First-principles data

At the DFT (PBEsol) level, Sc2CdS4 [#227] (remark: doubtful) shows a static dielectric constant of 16.6. According to DFT (PBEsol), Sc4SbAs3O12 [#160] has a static dielectric constant of 10.9. According to GAM, Fr2Se [#225] (remark: doubtful) has a static dielectric constant of 7.6. At the DFT (PBEsol) level, KGeH3 (germylpotassium) [#11] shows a static dielectric constant of 7.6.